Computed values

β-Si3N4(0001) with 6.0 F per nm² and 6.0 NH per nm², one impact of a neutral 25 eV Ar atom, incident along the normal, on a line that passes 0.15 Å from H 0.7 Å above the top and 0.52 Å from N 0.2 Å below the top, slab at 0 K, depths below the host's highest atom, negative above it / r2SCAN molecular dynamics (remark: one trajectory, not a mean) / Ek(slab) after 218.7 fs 5.97 eV / Ek(slab) after 259.7 fs 4.57 eV
quartz (SiO2) (space group P3_221, No. 154), Cu–Ge complex (Cu_i–Ge_Si), charge +2, spin 1/2, about C1 symmetry / DD-PBE0 on HSE06 geometries / total net spin on copper atoms 0.85 electrons / total net spin on germanium atoms 0.00 electrons / total net spin on oxygen atoms 0.15 electrons / total net spin on silicon atoms 0.00 electrons